Calculated properties

Crystal  Space group  Case  Method  Remark  Result
TeS2  C2  under +4.5% shear between [001] and [010]  PET-MAD-S 1.6+D3(BJ) (machine-learned potential)  doubtful: it relaxed to a cell whose proportions differ from the given one's by over 8%  E_strained − E_unstrained 5.680 meV atom⁻¹; shearing stress (τ) 1.501 GPa
CuAu-ordered CuAlSe2  -  uniaxial strain ε = -1.6% along [110]  PET-MAD-S 1.6+D3(BJ) (machine-learned potential)  -  E_strained − E_unstrained 0.755 meV atom⁻¹; stress along the uniaxial loading direction (positive for tension) -0.696 GPa
Sn2GeSe3  P3m1  biaxially strained by +0.8% in the (11-20) plane  r2SCAN meta-GGA  -  E_strained − E_unstrained 0.659 meV atom⁻¹; mean biaxial stress (tension positive) 0.478 GPa
Mo2CrMn3  R-3m  +1% equibiaxial strain in (0001), other strain components zero  MACE-MPA-0 (machine-learned potential)  -  E_strained − E_unstrained 3.654 meV atom⁻¹; mean biaxial stress (tension positive) 4.474 GPa
ZnWO4  P2/c  uniaxial strain ε = -2% along [010]  DFT-LDA  -  E_strained − E_unstrained 2.291 meV atom⁻¹; stress along the uniaxial loading direction (positive for tension) -3.376 GPa
zinc blende InP  -  biaxially strained by -2.25% in the (110) plane  GFN1-xTB (tight binding)  -  E_strained − E_unstrained 9.447 meV atom⁻¹; mean biaxial stress (tension positive) -2.524 GPa
orthorhombic NiGe  Pnma  +1.6% equibiaxial strain in (010), other strain components zero  MACE-MPA-0 (machine-learned potential)  -  E_strained − E_unstrained 5.852 meV atom⁻¹; mean biaxial stress (tension positive) 4.119 GPa
RbScGeCl6  P312  -2.25% equibiaxial strain in (10-10), other strain components zero  DFT (PBEsol)  doubtful: two programs disagree under PBEsol  E_strained − E_unstrained 3.514 meV atom⁻¹
Cu2HgGeS2Te2  C2  biaxially strained by -1% in the (010) plane  r2SCAN meta-GGA  -  E_strained − E_unstrained 1.099 meV atom⁻¹; mean biaxial stress (tension positive) -0.728 GPa
tellurobismuthite (Bi2Te3)  -  uniaxial strain ε = -2.4% along [1-100]  PET-OMat-S+D3(BJ) (machine-learned potential)  -  E_strained − E_unstrained 2.116 meV atom⁻¹; stress along the uniaxial loading direction (positive for tension) -0.809 GPa
B4P3Sb  Amm2  uniaxial strain ε = +1.5% along [001]  PET-MAD-S 1.6 (machine-learned potential)  -  E_strained − E_unstrained 2.225 meV atom⁻¹; stress along the uniaxial loading direction (positive for tension) 3.695 GPa
hexagonal La2O3  P-3m1  biaxially strained by +2.4% in the (10-10) plane  PET-OMat-S (machine-learned potential)  -  E_strained − E_unstrained 5.246 meV atom⁻¹; mean biaxial stress (tension positive) 2.029 GPa